crystal  space group  method  result
Na3YNp2S6  C2/m  r²SCAN  magnetisation 0.33 T
Br9 Cs3 Li1 Pu2  P-3m1  r2SCAN+rVV10  magnetisation 0.24 T; spin polarisation at Fermi level 100 %
Cr1 Rh6 Zn5  Cmmm  r²SCAN  magnetisation 0.17 T; spin polarisation at Fermi level 22 %
Al1 La1 Sc1  P4/nmm  r²SCAN  magnetisation 0.13 T; spin polarisation at Fermi level 18 %
Am1 Fr1 Nb2 O7  Pmc2_1  r²SCAN  magnetisation 0.41 T
HgIrCl6  C2  r2SCAN+rVV10  magnetisation 0.058 T; spin polarisation at Fermi level -93 %
Co2 Pd1  I4/mmm  r²SCAN  magnetisation 1.32 T; spin polarisation at Fermi level -65 %
Hf2 Pd9 V1  P4/mmm  r²SCAN  magnetisation 0.11 T; spin polarisation at Fermi level 62 %
Y4PdSi3  Pmm2  r²SCAN  magnetisation 0.017 T; spin polarisation at Fermi level 6 %
ZrTi2GaC  P4/mmm  r²SCAN  magnetisation 0.15 T; spin polarisation at Fermi level -10 %
Fe1 Ir1 Np1 U1  F-43m  r²SCAN  magnetisation 0.35 T; spin polarisation at Fermi level 81 %
Fe3 Li4 Mn3 O16 Te2  Cm  r2SCAN+U  magnetisation 0.039 T
Co2 Fe3 Pt4  C2/m  r²SCAN  magnetisation 1.40 T; spin polarisation at Fermi level -47 %
Cr1 Mn5 O24 P6  P1  r2SCAN+U  magnetisation 0.027 T
Cu2InCl6  C2/c  r2SCAN+U+rVV10  magnetisation 0.056 T; spin polarisation at Fermi level -100 %
Ni1 Np1 O8 Sc2  C2/m  r2SCAN+U  magnetisation 0.081 T